When an O atom (bonded to 3 In; 3.97 Å from the defect) at interstitial H (charge -1; as H on metal; nearest metals In at 1.9 Å, In at 2.2 Å, In at 2.7 Å, In at 2.8 Å and Ga at 2.9 Å) in amorphous oxide with a metal composition of In:Ga:Zn = 3:2:1 is calculated with r2SCAN meta-GGA (remark: such values missed their lab check; a learned potential made the glass; usually not the lowest form at this charge), the nuclear quadrupole coupling constant C_Q of ¹⁷O is 4.43 MHz and the asymmetry parameter of the nuclear quadrupole interaction is 0.46.

When the N–B complex (N_C–B_C) in 3C-silicon carbide (3C polytype, charge +1, spin 1/2, about Cs symmetry, nucleus: B with 4 Si at 1.91 to 1.98 Å, part of the defect and with the most spin) is calculated with r²SCAN on HSE06 geometries, the ¹¹B quadrupolar coupling constant CQ is 1.68 MHz and the spin-up minus spin-down electron count in the atom's Voronoi cell is 0.285 electrons.

When one impact of a neutral 25 eV Ar atom on freestanding 1L h-BN (0° incidence (along the surface normal), flight line 0.08 Å from N and 1.38 Å from B in the top plane, slab temperature 0 K, depth = distance below the highest host atom, negative if above) is calculated with r²SCAN molecular dynamics (remark: one trajectory, not a mean), the distance of the incident particle from the nearest target atom 1.2 fs into the simulation is 3.37 Å, the distance of the incident particle from the nearest target atom 7.1 fs into the simulation is 2.73 Å, the distance of the incident particle from the nearest target atom 13 fs into the simulation is 2.12 Å, the distance of the incident particle from the nearest target atom 20.6 fs into the simulation is 1.73 Å, the distance of the incident particle from the nearest target atom 42.1 fs into the simulation is 2.25 Å and the distance of the incident particle from the nearest target atom 82.1 fs into the simulation is 2.19 Å.

When HCOOH(a) → CHOH(a) + O(a) on Ru(10-15) precovered with 2.2 trimethylenemethane/nm² (1.35 nm² cell, tmm: trimethylenemethane) is calculated with rev-vdW-DF2 (remark: this method missed its lab check on clean surfaces' barriers; the layer rearranges into a lower form than its reference; an adsorbed state may be short-lived; the layer has a lower arrangement that the search missed; counts from the reactant's rearranged layer; the search may have missed a lower arrangement of the layer), the barrier height from the adsorbed reactant to the transition state is 0.78 eV.